compound, symmetry, system, theory, work function [eV]
monoclinic La4GeAsTe2 (111), P2/m, -, r2SCAN+rVV10, 3.13
Fe5Ir3, Cmmm, (111) surface, r²SCAN, 4.52
cubic InHo (110), Pm-3m, -, r²SCAN, 3.72
orthorhombic Sc4As3Te (201), Cmmm, -, r²SCAN, 3.72
orthorhombic Pd4La3Sb4 (103), Immm, -, r²SCAN, 3.18
orthorhombic Pd3Se (112), Cmcm, -, r2SCAN+rVV10, 5.10
Mn2Ni, Pnma, (013) surface, r²SCAN, 4.46
tetragonal Zn4Ni (211), I4/m, no spin, r²SCAN, 4.20
orthorhombic ZnZr2N (001), Cmcm, -, GGA-PBEsol, 3.54
tetragonal La2SbTe3 (112), P4/nmm, -, r2SCAN+rVV10, 4.11
orthorhombic FeCe3C3 (010), Cmcm, -, r²SCAN, 2.48
orthorhombic InZn2Zr2 (130), Cmmm, -, r²SCAN, 4.54
Zr3Zn2O, P4132, (100) surface, r²SCAN, 3.62
cubic PdTcHf2 (211), Fm-3m, -, r2SCAN+rVV10, 3.81
CuAu-type IrNb (101), -, -, r2SCAN+rVV10, 4.33
beta-V2N, P-31m, (10-11) surface, r²SCAN, 3.38
tetragonal Mn2YSi2 (103), I4/mmm, -, r²SCAN, 3.78
rhombohedral PtTi3N (11-23), R-3c, -, r²SCAN, 4.19
Ba3PdCd3, C2/m, (20-1) surface, r²SCAN, 2.16
orthorhombic Ti3SiC (010), Cmcm, -, r²SCAN, 4.73
monoclinic Ti5N2 (510), C2/c, -, r²SCAN, 4.12
tetragonal Sn4Cu9Sr (110), I4/mcm, -, r²SCAN, 3.39
hexagonal ZnHf5Sb3 (11-22), P6_3/mcm, -, r²SCAN, 3.95
orthorhombic ZnHf2N (001), Cmcm, -, r²SCAN, 3.51
Y3ZrN4, R-3m, (01-15) surface, r2SCAN+rVV10, 2.35
tetragonal Be3Ni4Ge (111), P4/mmm, no spin, r2SCAN+rVV10, 4.67
CaZn2Al2, I4/mmm, (112) surface, r2SCAN+rVV10, 3.91
Sc3Mg2Tc, P-3m1, (10-12) surface, r2SCAN+rVV10, 3.30
monoclinic Ir8TaAs23 (010), Pm, -, r²SCAN, 4.97
hexagonal PbHf2B (10-12), P6_3/mmc, -, r²SCAN, 3.42
Cr2NbO8, C2/m, (001) surface, r2SCAN+rVV10, 6.60
monoclinic Pt6Si5 (103), P2_1/m, -, RPBE, 4.69